First-principles data

crystal & symmetry & theory & remark & net spin moment [μB per atom] \\
\hline
rhombohedral Nb3S4 & R-3, No. 148 & r²SCAN+rVV10 & - & 0.0 \\
Pd3InSi4 & Cm & r²SCAN & - & 0.0 \\
monoclinic Zr4V3CrAs4 & P21/m, No. 11 & r²SCAN & - & 0.0 \\
orthorhombic BiFe2SbO6 & Cmc21, No. 36 & r²SCAN & - & 0.0 \\
orthorhombic La2Th3 & Immm, No. 71 & r²SCAN+rVV10 & - & 0.0 \\
tetragonal Mn2Rh2Al & I4/mmm, No. 139 & r²SCAN & - & 0.0 \\
orthorhombic BaLaNb2O7 & Imma, No. 74 & r²SCAN & - & 0.1 \\
triclinic Ti5O8 & P1, No. 1 & HSE06 & - & 0.0 \\
orthorhombic Ti2SeS2 & Fddd, No. 70 & r²SCAN+rVV10 & the magnetic order is undecided & 0.0 \\
LiMnFeO3 & Cm & r²SCAN+U & - & 0.0 \\
orthorhombic W4Fe2Ge & Pnma, No. 62 & r²SCAN & - & 0.0 \\
rhombohedral Sn2Se3 & R-3m, No. 166 & r²SCAN+rVV10 & - & 0.0 \\
trigonal In7Ge3 & P-3m1, No. 164 & r²SCAN & - & 0.0 \\
rhombohedral Be4BC2N & R-3m, No. 166 & r²SCAN & - & 0.0 \\
triclinic Sc2Fe & P-1, No. 2 & r²SCAN & the magnetic order is undecided & 0.0 \\
trigonal BiS & P-3m1, No. 164 & optB86b-vdW & - & 0.0 \\
monoclinic CPN3 & C2, No. 5 & r²SCAN+rVV10 & - & 0.0 \\
triclinic In2SiSe5 & P-1, No. 2 & r²SCAN+rVV10 & - & 0.0 \\
orthorhombic Bi2CuAlS5 & Pnma, No. 62 & r²SCAN+rVV10 & - & 0.0 \\
rhombohedral Cu2Hg2SnO5 & R-3m, No. 166 & r²SCAN+rVV10 & - & 0.0 \\
MgAl3GeN5 & Pmn21 & r²SCAN & - & 0.0 \\
CaRu2O5 & Pnma & HSE06 & - & 0.0 \\
tetragonal BaMnO2 & I-42d, No. 122 & r²SCAN & - & 0.0 \\
tetragonal NiPd5Te & P4/mmm, No. 123 & r²SCAN & - & 0.0 \\
CuSe & F-43m & r²SCAN+rVV10 & - & 0.0 \\
orthorhombic CuSi3 & Pmma, No. 51 & r²SCAN & - & 0.0 \\
cubic La2Nb2O7 & Fd-3m, No. 227 & r²SCAN & the magnetic order is undecided & 0.0 \\
orthorhombic Co2Sb2Se5 & Pmc21, No. 26 & r²SCAN+rVV10 & - & 0.0 \\
BaLaNbO5 & P1 & r²SCAN & - & 0.0 \\
Ni2TeS2 & P-1 & r²SCAN+rVV10 & the magnetic order is undecided & 0.1 \\
monoclinic La2FeS4 & P2/c, No. 13 & r²SCAN+rVV10 & - & 0.0 \\
tetragonal MnZrSe3 & I41/amd, No. 141 & r²SCAN+rVV10 & - & 0.0 \\